At the LDA level, the (10-11) surface of GaSiO3 (P-31m) (10.1 Å film) shows an ionization potential of 7.18 eV.

At the r2SCAN level, a film with its surfaces parallel to the (010) planes of mercury gallium selenide (HgGa2Se2) (t_film ≈ 9 Å, surface ∥ parent {11-20}_hex) shows an ionization potential of 5.15 eV.

According to LDA, the (100) face of scandium gallium nitride (Sc5Ga2N7) (#12) (9.8-Å-thick slab) has an ionization potential of 5.25 eV.

According to TM, the (11-20) face of ZnCaSbH (#166) (6.5-Å-thick slab) has an ionization potential of 4.26 eV.

At the HSE03 level, the (11-20) face of Ga3InN2As2 (#156) (5.4-Å-thick slab) shows an ionization potential of 5.36 eV.

At the HSE06 level, the (10-10) face of rubidium lithium chromium bromide (Rb2LiCrBr6) (#164) (6.3-Å-thick slab) shows an ionization potential of 6.51 eV.

At the HISS level, the (11-20) face of thallium cobalt bismuth chloride (TlCoBiCl6) (#149) (13.4-Å-thick slab) shows an ionization potential of 8.02 eV.

At the PBEsol level, the (110) face of ZrNH (#216) (7.0-Å-thick slab) shows an ionization potential of 4.38 eV.

At the r2SCAN level, the (010) surface of CuIn2Se3Cl (Cm) (6.1 Å film) shows an ionization potential of 5.62 eV.

At the HISS level, the (11-20) surface of Ta2RuNiSi2 (R3m) (10.2 Å film) shows an ionization potential of 4.41 eV.

According to HSE06, the (010) face of Y2Te3 (yttrium(III) telluride) (#70) (12.1-Å-thick slab) has an ionization potential of 5.49 eV.

At the r2SCAN+rVV10 level, the (100) face of double perovskite OsCoSr2O6 (#87) (5.5-Å-thick slab) shows an ionization potential of 4.01 eV.

At the GAM level, the (110) face of HgGeSb2 (#122) (4.5-Å-thick slab) shows an ionization potential of 4.66 eV.

According to r2SCAN, a film with its surfaces parallel to the (010) planes of potassium sodium gallium arsenide (K2NaGaAs2) (around 7 Å in thickness) has an ionization potential of 2.20 eV.

According to r2SCAN, the (010) face of Al2AsSb (#26) (14.4-Å-thick slab) has an ionization potential of 4.99 eV.

At the WC level, the (001) surface of CsBr3 (Pnma) (14.3 Å film) shows an ionization potential of 6.47 eV.

At the HISS+SOC level, the (010) face of Bi2Se2Te (#71) (8.7-Å-thick slab) shows an ionization potential of 5.74 eV.

At the r2SCAN level, the (010) face of francium sodium bromide (Fr2Na3Br5) (#12) (9.3-Å-thick slab) shows an ionization potential of 6.10 eV.

At the r2SCAN+D3(BJ) level, a 2D sheet of Sn2S3Te (#12) (2-layer) shows an ionization potential of 6.13 eV.

According to PBEsol, the (100) face of indium gallium nitride (In4GaN5) (#44) (6.9-Å-thick slab) has an ionization potential of 5.37 eV.

According to BEEF-vdW, a neutral P-on-As antisite defect (P_As) in a sheet of AsP5 (cell size N_atoms = 30) (remark: doubtful) has an ionization potential of 5.48 eV.

At the r2SCAN level, the (010) surface of CuHgO2 (C2/m) (6.0 Å film) shows an ionization potential of 5.19 eV.

At the HSE06 level, a 2D sheet of PtSe2Br2 shows an ionization potential of 6.47 eV.

According to HSE06, the (110) face of AlGaNP (#26) (9.1-Å-thick slab) has an ionization potential of 5.81 eV.